{"formula": "ordered In0.5Sc0.5N", "sg": "P3m1, no. 156", "case": "(0001) plane strained biaxially by +2%, remaining dimensions unchanged", "xc": "PBE0", "calculated lowest direct bandgap [eV]": 3.015}
{"formula": "TaOs2Al", "sg": "Fm-3m, no. 225", "case": "keeping the VOs2Al lattice", "xc": "DFT (LDA)", "DOS within ~0.2 eV of E_F [states/eV per atom]": 0.075}
{"formula": "In2SbI", "sg": "P63mc, no. 186", "xc": "PET-OMat-S+D3(BJ) (machine-learned potential)", "bulk modulus B_0 [GPa]": 17}
{"formula": "HfTi2VO8", "sg": "P2, no. 3", "xc": "rSCAN", "maximum spin magnetic moment on a single atom [μB]": 0.953}
{"formula": "NaOH", "sg": "R3m, no. 160", "case": "+2.25% [0001]/[11-20] shear strain", "xc": "AM05", "remark": "doubtful", "hole effective mass m_h* harmonically averaged over directions [m_e]": 1.520}
{"formula": "Fe", "sg": "I4/mmm, no. 139", "case": "+6.75% [100]/[001] shear strain", "xc": "SCAN", "DOS within ~0.4 eV of E_F [states/eV per atom]": 1.046, "maximum spin magnetic moment on a single atom [μB]": 2.183, "experiment": "unstrained Fe (γ (fcc)): ordered moment 0.7 μB (for Fe, precipitates in fcc copper, 1.5-4.6 K, neutron diffraction)"}
{"formula": "MnS", "case": "sheet", "xc": "DFT-PBE", "calculated bandgap energy [eV]": 0.00}
{"formula": "CsAgMgSe2", "sg": "P-4m2", "xc": "PET-OMat-S+D3(BJ) (machine-learned potential)", "E_form [eV atom⁻¹]": -0.40}
{"formula": "CsRbPb2I6", "sg": "P4/mmm, no. 123", "xc": "DFT-PBEsol", "average electron effective mass [m_e]": 0.15}
{"formula": "Ba2AlTaO6", "sg": "Fm-3m, no. 225", "case": "starting from the R-3 structure", "xc": "DFT-PBEsol", "volume [Å³/atom]": 12.5}
{"formula": "FeSbO4", "sg": "F222, no. 22", "xc": "DFT-PBE", "net spin moment [Bohr magnetons per atom]": 0.00}
{"formula": "Y4MnFe3Si4", "sg": "P-4m2, no. 115", "xc": "PET-OMat-S (machine-learned potential)", "remark": "without LO-TO splitting", "ω_max(Γ) [1/cm]": 383}